First-principles data

EAM (force field) gives the (010) surface of AuCu5 in Cmmm (11.0 Å film) a surface energy σ of 1.43 J m⁻². PBEsol predicts that rhombohedral Ba2NiZn in R3m, No. 160 has a Debye temperature from elastic constants of 122.2 K. PET-OMat-S (machine-learned potential) gives a neutral Pb vacancy (site 2 of 4) in Pb4Sn2S3Se3 in Pmm2 (24-atom cell, from the pure elements) an energy of formation of 1.42 eV. MS-PBEl gives Ti2Co2NiSi4 in P-3m1 (remark: doubtful: it includes the strain energy of another functional's geometry) a ΔEf of -0.48 eV atom⁻¹. MS-B86bl predicts that a thin (110)-oriented layer of PtAu3 (approximately 8 Å thick, {100} in cubic notation, with silver replacing the outermost gold) has a work function φ of 4.45 eV. vdW-DF2 predicts that Hg replacing In (Hg_In) in rock-salt indium nitride (1-in-16 replacement) has a ΔE_sub of 2.81 eV. r2SCAN-L predicts that tetragonal Fe3Al5 in P4/mmm, No. 123 has a calculated energy gap of 0.00 eV. HSE06 predicts that a (11-20) slab of rhombohedral Mg3N2 (magnesium nitride) in R-3c, No. 167 (10.8 Å thick) has an electron affinity χ of 1.92 eV. r2SCAN+rVV10 predicts that Ga4Se3Te3 in Cm (remark: doubtful: it includes the strain energy of another functional's geometry) has a ΔEf of -0.51 eV atom⁻¹. PBEsol gives the neutral Cr vacancy (V_Cr) in tetragonal CrAu3 in I4/mmm, No. 139 (32-atom host supercell) an average DOS within approximately ±0.4 eV of the Fermi level of 0.385 states/eV per atom, a spin polarisation in the vicinity of the Fermi level of 1.59 %, a total magnetic moment per cell of 4.615 μ_B and a largest on-site spin moment of 3.719 μ_B. r2SCAN predicts that monoclinic Nb4Pd9Pt3 in Cm, No. 8 has a ΔEf of -0.55 eV atom⁻¹. HISS predicts that tetragonal TiTaIr2(110) in P4/mmm, No. 123 (6.1 Å thick) (remark: doubtful: it includes the strain energy of another functional's geometry) has a surface energy σ of 3.15 J m⁻². r2SCAN+SOC gives Zr3Ti3Ta2N2 in Fmmm (remark: doubtful: the cell and its end members may not have kept one structure) a ΔH_mix relative to Ti3TaN (Pm-3m) and Zr3TaN (Pm-3m) of 23.82 meV per atom. r2SCAN predicts that the neutral P vacancy (V_P) (site 2 of 3) in rhombohedral Ga4P3Sb in R3m, No. 160 (pure-element reservoirs, 32-atom supercell) (remark: doubtful) has an energy of formation of 3.36 eV. r2SCAN gives orthorhombic Ta2CoIrGe2 in Pmc21, No. 26 an average DOS within approximately ±0.4 eV of the Fermi level of 0.387 states/eV per atom and a ΔH_mix relative to TaCoGe (Pnma) and TaIrGe (Pnma) of -2.578 meV per atom. LDA predicts that Sb replacing Se (Sb_Se) (site 1 of 4) in trigonal In3Ga3S2Se4 in P3m1, No. 156 (1-in-12 replacement) has a calculated ε(lowest unoccupied) − ε(highest occupied) of 0.000 eV. r2SCAN predicts that Ru replacing Si (Ru_Si) in tetragonal Ba3SiO5 (tribarium silicate) in I4/mcm, No. 140 (1-in-4 replacement) has a ΔE_sub of 8.38 eV. r2SCAN gives monoclinic Na5SbO5 in C2/m, No. 12 a ΔEf of -1.76 eV atom⁻¹. MS-PBEl predicts that Ga replacing Si (Ga_Si) (12-fold site) in C49 titanium disilicide in Cmcm, No. 63 (1-in-36 replacement) has an average DOS within approximately ±0.4 eV of the Fermi level of 0.263 states/eV per atom. PBEsol predicts that Sc5As4Se in C2/m has an average DOS within approximately ±0.4 eV of the Fermi level of 0.228 states/eV per atom. PBEsol gives orthorhombic Fe2Ir(001) in Cmcm, No. 63 (4.0 Å thick) (remark: not the ground state) a work function φ of 5.08 eV. PBEsol predicts that S replacing Te (S_Te) (next to 1 Bi and 5 Sn) in tetragonal Sn4BiTe5 in I4/m, No. 87 (1-in-15 replacement) has a ΔE_sub of -0.10 eV. r2SCAN gives orthorhombic Hf2CrN3 in Immm, No. 71 an atomic volume of 10.9 Å^3/atom. BEEF-vdW predicts that Ge replacing As (Ge_As) (site 1 of 5) in monoclinic In7As5Sb2 in Cm, No. 8 (1-in-15 replacement) has a calculated ε(lowest unoccupied) − ε(highest occupied) of 0.000 eV. HSE12 predicts that a thin (11-20)-oriented layer of Rb2YScS4 (thickness ≈ 8 Å, K substituted for the outermost Rb) has an ionization energy of 5.42 eV. HSE06 gives the (010) surface of Sc6GeTe5 in C2/m (12.2 Å film) a calculated energy gap of 0.00 eV. r2SCAN gives TaNb2Si6 in C222 an average DOS within approximately ±0.4 eV of the Fermi level of 0.288 states/eV per atom, a shear modulus (VRH average) of 152.5 GPa, a Hill-averaged Young's modulus of 360.2 GPa, a ν (Hill average) of 0.181, a polycrystalline longitudinal sound velocity of 7.584 km/s and an isotropic aggregate VS of 4.732 km/s. r2SCAN gives the (101) surface of CaZn4Al2 in I4/mmm (8.2 Å film) a work function φ of 4.45 eV. LDA predicts that the (10-10) surface of SrIrZn2 in R-3m (9.9 Å film) has an average DOS within approximately ±0.2 eV of the Fermi level of 0.424 states/eV per atom. WC gives tetragonal Ag10Au2AlSn3 in P4mm, No. 99 (pair in the middle configuration) (remark: doubtful: it includes the strain energy of another functional's geometry) a pairwise interaction energy ΔE_int (positive = repulsive) of 0.110 eV. HSE06+D3(BJ) predicts that a sheet of Zr2TiSe3Te3 in Cm (1 layer) (remark: doubtful: it includes the strain energy of another functional's geometry) has a ΔEf of -1.01 eV atom⁻¹. HISS gives tysonite-type bismuth trifluoride(0001) (10.7 Å thick) a calculated minimum vertical band gap of 6.927 eV.